Simulation summary

vacancy-ordered double perovskite cesium hexabromoplatinate (#225) by r²SCAN and r²SCAN+rVV10 -> static dielectric constant 6
strontium vanadate fluorapatite (Sr5V3O12F) by r²SCAN -> static dielectric constant 10
LaHo3S6 (P21/m) by r²SCAN -> static dielectric constant 16
KY2CuS4 (Cmcm) by r²SCAN -> static dielectric constant 14
Ti3La2Na2O10 (#139) by r²SCAN -> static dielectric constant 124
Y2Si3O3N4 melilite by r²SCAN -> static dielectric constant 13
BiYO3 (#15) by r²SCAN -> static dielectric constant 23
CoCaSrF6 (#163) by r²SCAN+U and HSE06 -> static dielectric constant 8
Mg6Se5S (#12) by r²SCAN -> static dielectric constant 17
NaFe3S2O14H6 (#5) by r²SCAN+U and HSE06 -> static dielectric constant 14
rhombohedral europium oxyfluoride by r²SCAN and HSE06 -> static dielectric constant 11
silver sulfide iodide (#146) by r²SCAN -> static dielectric constant 14